Calculated properties

r²SCAN predicts that YMgIn [#189] (r2SCAN lattice parameters and atomic positions) has a ρλ along the a axis at constant λ of 134 ×10⁻¹⁶ Ω m², a (ρ₀λ)_c, constant mean free path of 48.6 ×10⁻¹⁶ Ω m² and a ρ×λ figure of merit (constant mean free path, from the isotropic average of the conductivity tensor) of 84.6 ×10⁻¹⁶ Ω m².
r²SCAN predicts that TiP-type HfAs (r2SCAN lattice parameters and atomic positions) has a ρλ along the a axis at constant λ of 23.5 ×10⁻¹⁶ Ω m², a (ρ₀λ)_c, constant mean free path of 40.1 ×10⁻¹⁶ Ω m² and a ρ×λ figure of merit (constant mean free path, from the isotropic average of the conductivity tensor) of 27.2 ×10⁻¹⁶ Ω m².